DFT results

With RPBE//rev-vdW-DF2, we obtain for the reaction CH2CCH* → CH2C* + CH* on Ru(0001) (remark: not checked against measurements) a ΔE<sub>rxn</sub> (species adsorbed separately) of -0.48 eV. With ωB97M-V//r2SCAN+rVV10 with a CCSD(T) cluster correction, we obtain for the reaction H* + H* → H2(g) (recombinative desorption) at the two atoms of one dimer (Si-H and Si-H) on strained Si(001)-2x1:H (−3.0% in-plane, negative for compression) (in-plane supercell area 2.22 nm²) (remark: not checked against measurements) a ΔE to the non-interacting products (reaction energy) of 2.27 eV, a pre-desorption reaction energy (to adsorbed products) of 2.20 eV and an energy cost of desorbing the gaseous product from the surface of 0.07 eV. With RPBE//rev-vdW-DF2, we obtain for splitting off of C from adsorbed CCCCC, leaving adsorbed CCCC, on Si-terminated tetragonal MoSi<sub>2</sub>(112) (remark: not checked against measurements; the surface itself rearranges) a ΔE<sub>rxn</sub> (species adsorbed separately) of 0.86 eV. With optB88-vdW//rev-vdW-DF2, we obtain for Br atom transfer from adsorbed SiH<sub>2</sub>Br<sub>2</sub> to the Si-terminated TaSi<sub>2</sub>(10-12) surface, leaving SiH<sub>2</sub>Br* (remark: not checked against measurements) a ΔE<sub>rxn</sub> (species adsorbed separately) of -0.72 eV.